First-principles data

According to r2SCAN+rVV10, the band of the Si-H stretch of SiH bonded to three Si (one mode per cell) at the reacting site after the step PH3(g) → PH2* + H* (at the two atoms of one dimer (bare Si and bare Si)) on Si(001)-2×1 surface without adsorbates (A$_{cell}$ = 2.4 nm²) (remark: not checked against measurements; this method's intensities are noisy on Si and Ge, and weak ones by twofold or more; the product may have lower forms) has an infrared intensity (per cell, field normal to the surface) of 12 km/mol.
At the optB88-vdW//rev-vdW-DF2 level, cyclo[CCCHCHCH] adsorbed on Mo/N-terminated β-Mo2N(001) (remark: the same calculation in rev-vdW-DF2 missed its lab check) shows a formation energy (against CH4(g) and H2(g)) of 4.54 eV.
According to one-shot HSE06 on r2SCAN+rVV10 orbitals and geometries, a freestanding (001)-oriented brookite (Pbca) TiO$_2$ film 6 cation layers thick (orientation given for a 9.2 × 5.4 × 5.1 Å bulk cell, top and bottom each with 2 × (O exchanged for 2 F) per 50 Å²) (remark: not checked against measurements) has a surface energy (mean of both faces, relative to the crystal and free HF and H2O at 0 K) of -0.13 J/m2, an energy change from the bare film (per O replaced by 2 F, taking up HF and giving off H2O, negative if favorable) of -1.675 eV and a change in ionisation energy from the bare film (from the bulk band edge, mean of both faces) of 0.64 eV.
According to r2SCAN+rVV10, the reaction O-H* + MoCl5 → O-MoCl4* + HCl at a full inhibitor layer of bis(dimethylamino)dimethylsilane (bound by SiMe2(NMe2)2 + 2 H* → SiC4H13N* + C2H7N; 2.0 per nm²), less one molecule per cell, on amorphous WO3 with 4.1 OH per nm² (a model of tungsten's native oxide) (1.46 nm² cell) (remark: not checked against measurements; a product has no bond to the surface, and might desorb; a surface atom is drawn up, over an unknown barrier; one patch of a glass that a learned potential made) has a reaction energy (from the separated reactants to the adsorbed products) of -1.63 eV and a reaction energy (from the separated reactants to the separated products) of -1.35 eV.
At the r2SCAN+rVV10 level, the reaction C4H7O2* + H* → nPrCOOH at a full inhibitor layer of butanoic acid (bound by nPrCOOH + OH* → C4H7O2* + H2O; 5.0 per nm²) on amorphous HfO$_2$ with 6.7 OH/nm² (slab cell with a surface area of 1.19 nm²) (remark: one patch of a glass that a learned potential made) shows a H-O distance at the transition state (a bond that the reaction forms) of 0.98 Å, a O-H distance at the transition state (a bond that the reaction breaks) of 2.23 Å, a O-Hf distance at the transition state (a bond that the reaction breaks, shorter of two) of 2.38 Å, a O-Hf distance at the transition state (a bond that the reaction breaks, longer of two) of 2.47 Å, a lower bound on the transition state's imaginary frequency of 86 cm-1 and a zero-point correction to the activation barrier of 0.00 eV.
At the CCSD(T)//ωB97X-D3(BJ) level, the gas-phase dissociative electron attachment e⁻ + InMeCl2 → InCl2⁻ + CH3 (remark: not checked against measurements) shows a thermochemical threshold energy at 0 K of -0.66 eV.
At the HSE06 at r2SCAN's lattice level, the (Cl$_{\mathrm{C}}$–N$_{\mathrm{i}}$) defect complex in 4H-silicon carbide (4H structure, net charge -1, Cs-symmetric geometry) (remark: further local modes may be missing) shows a bond length N-Si (the shortest at the defect) of 1.760 Å.
According to ωB97M-V/SMD//B3LYP-D4, the hydrolysis of the Si–O bond of Si(CH$_3$)(OH)$_2$-OSiH$_3$ (a low-k organosilicate cluster model) in aqueous solution (3 additional explicit water molecules, pure water, associative mechanism) (remark: this method missed its lab check; the change with temperature is unreliable) has a Gibbs energy barrier at 80 °C (largest rise from the reactants or any minimum reached first) of 119.3 kJ/mol, a log10 of the Eyring rate per bond in s⁻¹ (80 °C, in pure water) of -4.8, a Gibbs energy barrier at 160 °C (largest rise from the reactants or any minimum reached first) of 134.9 kJ/mol and a log10 of the Eyring rate per bond in s⁻¹ (160 °C, in pure water) of -3.3.
At the HSE06 hybrid DFT level, the point defect Au$_{\mathrm{i}}$ in α-quartz silica (total magnetic moment 1 μB for q = 0 and 0 μB for q = -1, metastable configuration at q = -1) (remark: one charge is never the lowest (negative U); such values missed their lab check) shows a relaxation energy (charge 0, from the geometry of charge -1) of 1.22 eV, a Huang Rhys factor (charge 0, from the geometry of charge -1) of 32, an effective phonon energy (charge 0, along the 0/-1 configuration coordinate) of 30 meV, a relaxation energy (charge -1, from the geometry of charge 0) of 1.37 eV, a Huang Rhys factor (charge -1, from the geometry of charge 0) of 33 and an effective phonon energy (charge -1, along the 0/-1 configuration coordinate) of 34 meV.
At the r2SCAN+rVV10 level, w-GaN:La with La at 33.3% of cation sites (fully relaxed, single Ga$_{32}$La$_{16}$N$_{48}$ SQS) (remark: not checked against measurements) shows an electromechanical coupling kt² of 2.9 %.
According to RPBE//rev-vdW-DF2, the reaction CH3CH(CH3)CH(CH3)CH3* → CH3CH(CH3)C(CH3)CH3* + H* on Ru(10-11) (remark: the reactant is unbound in this method, so this means little) has an activation barrier from the adsorbed reactant of 1.11 eV.
According to optB88-vdW//rev-vdW-DF2, CH$_3$CHCH(a) → CH$_2$CHCH(a) + H(a) on the Cu(111) facet (remark: the same calculation in rev-vdW-DF2 missed its lab check) has an activation barrier from the adsorbed reactant of 1.24 eV.
At the r2SCAN with semicore states level, an O atom (bonded to 3 Ga at 1.84 to 1.91 Å) in amorphous phase of In-Ga-Zn-O with 1:4:1 cation stoichiometry (pristine structure from quench run 2) (remark: such values missed their lab check; a learned potential made the glass) shows a quadrupole coupling C_Q of ¹⁷O of 5.64 MHz.
At the CCSD(T)//ωB97X-D3(BJ) level, dissociative electron attachment to gas-phase Ga(O)H yielding H⁻ and GaO (remark: not checked against measurements) shows a thermochemical threshold energy at 0 K of 2.36 eV.
According to r2SCAN-D4//ωB97X-D3(BJ), the gas-phase dissociative ionization e⁻ + Mo(NtBu)Cl → MoCl⁺ + NtBu + 2 e⁻ (remark: not checked against measurements) has a thermochemical threshold energy at 0 K of 12.87 eV.
At the r2SCAN meta-GGA level, the point defect Br$_{\mathrm{O}}$ in cubic indium oxide (minimum-energy configuration at every charge state) (remark: not checked against measurements) shows a lowest principal value of the elastic dipole (positive if it expands the crystal) (charge +1, Fermi level at the valence band top) of 12.3 eV, a middle principal value of the elastic dipole (positive if it expands the crystal) (charge +1, Fermi level at the valence band top) of 15.3 eV and a highest principal value of the elastic dipole (positive if it expands the crystal) (charge +1, Fermi level at the valence band top) of 24.8 eV.
At the r2SCAN+rVV10 level, AlMe3 adsorbed on bare zinc-blende ZnS(110) (molecularly adsorbed at 0.82 per nm²) shows a deformation energy of the surface of 0.53 eV, a deformation energy of the adsorbate of 0.99 eV, an interaction energy of the deformed adsorbate and surface of -2.74 eV and a nonlocal dispersion term of the adsorption energy of -0.37 eV.
According to collision-limit rate theory on PBE0-D3(BJ)//ωB97X-D3(BJ), the gas-phase ligand exchange Al(CH3)2Cl + BH3 → AlH(CH3)Cl + BH2CH3 (remark: not checked against measurements; no saddle was found, and the real rate may be far lower; the pair may be trapped as a complex) has a log10 of an upper bound on the rate constant in cm³ molecule⁻¹ s⁻¹ (100 °C, high-pressure limit) of -9.2, a log10 of an upper bound on the rate constant in cm³ molecule⁻¹ s⁻¹ (200 °C, high-pressure limit) of -9.1, a log10 of an upper bound on the rate constant in cm³ molecule⁻¹ s⁻¹ (300 °C, high-pressure limit) of -9.1 and a log10 of an upper bound on the rate constant in cm³ molecule⁻¹ s⁻¹ (400 °C, high-pressure limit) of -9.1.
At the B3LYP-D4/C-PCM with no outer waters level, the aqueous [Pb(NH$_3$)(OH)(H$_2$O)$_2$]⁺ ion (distorted seesaw, singlet) shows a O-H bond length of the most positive H of 0.971 Å, a zero-point energy of 250.3 kJ/mol and a coordination number of Pb of 4.
According to DFT (PBEsol), Zn and Ge co-doped wurtzite AlN (12.5% and 12.5% of cation sites, respectively) (no applied stress, one SQS realization with cell contents Al$_{36}$Zn$_6$Ge$_6$N$_{48}$, uniformly poled (one domain)) (remark: the same calculation in r2SCAN+rVV10 missed its lab check) has a piezoelectric constant d33 of 4.9 pm/V, a piezoelectric constant d31 of -2.2 pm/V, a piezoelectric constant d15 of -3.6 pm/V and a piezoelectric constant d33,f of a clamped film (along c) of 3.64 pm/V.
At the DFT (PBEsol) level, rock salt GaN with Zn on 25% of the cation sites and Hf on 25% of the cation sites (stress-free, one quasi-random Ga24Zn12Hf12N48 cell) (remark: the same calculation in HSE06 missed its lab check) shows a computed band gap (counting any defect levels) of 1.45 eV.
At the RPBE ΔSCF on r2SCAN+rVV10 geometries level, a surface Ru atom (bonded to 6 Al and 4 Ru, and to N of the adsorbate; 0.1 Å above the adsorbate-free surface's top heavy atom) beside intact adsorbed pyridine on clean RuAl(110) surface (θ = 1.00 nm⁻²) (remark: its lab check passed, but had no case like this) shows a core-level Ru 3d5/2 binding-energy shift (relative to the substrate's own line) of 0.20 eV.
At the HSE06 hybrid DFT level, O interstitial near the amorphous HfO$_2$/amorphous InGaZnO$_4$ interface (amorphous InGaZnO$_4$ layer, 1.4 Å away from interface 1, bonded to 1 oxygen when the charge is +2, and to 1 gallium and 3 zinc when it is -2) (remark: one site in one model; a metastable level; the glass itself may hold the carrier; includes a wider rearrangement of the stack; the defect moves or rebonds away from this site; this method missed its lab check) shows a transition level above valence band of amorphous InGaZnO4 (0/-1) of 2.55 eV, a transition level below conduction band of amorphous InGaZnO4 (0/-1) of 0.07 eV, a transition level above valence band of amorphous HfO2 (0/-1) of 2.30 eV, a transition level below conduction band of amorphous HfO2 (0/-1) of 3.26 eV, a transition level above valence band of amorphous InGaZnO4 (-1/-2) of 1.86 eV and a transition level below conduction band of amorphous InGaZnO4 (-1/-2) of 0.77 eV.
According to rev-vdW-DF2 on r2SCAN+rVV10 geometries, one N2 molecule in amorphous organosilicate dielectric (SiCOH) containing one -CH3 group per silicon atom (simulated as Si$_{22}$C$_{22}$O$_{33}$H$_{66}$) (remark: not checked against measurements; the glass is a bond-switching model; in some cells what the saddle joins is unconfirmed, or a lower path may be missing, or the top is approximate, as no saddle converged, or the gas only turns or shifts at the saddle, or one of the path's saddles is unconfirmed, so the barrier may be too low) has a barrier to permeation (highest point of the easiest path through the glass, relative to the free gas, median over 5 cells) of 0.27 eV and a barrier to diffusion (highest point of the easiest path through the glass, relative to the lowest site, median over 5 cells) of 0.45 eV.